DFT results

Calculations on PbBi(0 0 1) [Fm-3m, cubic] (thickness t = 16.0 Å) with DFT (PBEsol) yield a specific surface energy of 0.3 J m⁻².
Calculations on ordered ZnS0.5Se0.5(11-20) [P3m1, trigonal] (thickness t = 7.8 Å) with DFT (PBEsol) yield a specific surface energy of 0.4 J m⁻².
Calculations on HfThSi2O8(1 0 0) [I-4m2, tetragonal] (thickness t = 3.4 Å) with DFT (r2SCAN) yield a specific surface energy of 1.0 J m⁻².
Calculations on ordered InP0.4As0.2Sb0.4(0 1 0) [Cm, monoclinic] (thickness t = 8.7 Å) with PBE+D3(BJ) (remark: doubtful: it includes the strain energy of another functional's geometry) yield a specific surface energy of 0.6 J m⁻².
With DFT (PBEsol), we obtain for Au2In3Sn(11-20) [R3m, rhombohedral] (thickness t = 7.0 Å) a specific surface energy of 0.7 J m⁻².
With WC, we obtain for Ta2S5(0 1 0) [Pmmn, orthorhombic] (thickness t = 22.5 Å) (remark: doubtful: it includes the strain energy of another functional's geometry) a specific surface energy of 0.6 J m⁻².
With MACE-MPA-0 (machine-learned potential), we obtain for Ag2CuSn(1 0 0) [P2_1/m, monoclinic] (thickness t = 9.8 Å) a specific surface energy of 0.6 J m⁻².
Calculations on SrCaPBr(1 1 0) [P4/mmm, tetragonal] (thickness t = 12.3 Å) with DFT (LDA) (remark: doubtful: it includes the strain energy of another functional's geometry) yield a specific surface energy of 0.4 J m⁻².
Calculations on Y2Al3As2(0 0 1) [C2/m, monoclinic] (thickness t = 14.0 Å) with PET-MAD-S 1.6 (machine-learned potential) yield a specific surface energy of 0.7 J m⁻².
Calculations on Sc2Ni2Sn(1 0 0) [P4/mbm, tetragonal] (thickness t = 10.7 Å) with PW91 (remark: doubtful: it includes the strain energy of another functional's geometry) yield a specific surface energy of 1.5 J m⁻².
Calculations on HfNbCN(11-20) [R3m, rhombohedral] (thickness t = 6.4 Å) with DFT (PBE) yield a specific surface energy of 2.9 J m⁻².
Calculations on ordered InP0.8As0.2(1 0 0) [Imm2, orthorhombic] (thickness t = 8.5 Å) with DFT (PBE) yield a specific surface energy of 0.5 J m⁻².
With CHGNet 0.3.0 (machine-learned potential), we obtain for FeCoPt(11-20) [P3m1, trigonal] (thickness t = 4.0 Å) a specific surface energy of 1.4 J m⁻².
With DFT (PBE), we obtain for the (010) surface of NbVP2 [Imm2] (6.6 Å film) a specific surface energy of 2.2 J m⁻².
Calculations on PtNi6(1 0 0) [C2/m, monoclinic] (thickness t = 9.9 Å) with MEAM (force field) yield a specific surface energy of 1.7 J m⁻².
With DFT (PBEsol), we obtain for ordered W0.2Mo0.8(0 1 0) [Fmmm, orthorhombic] (thickness t = 4.4 Å) a specific surface energy of 3.1 J m⁻².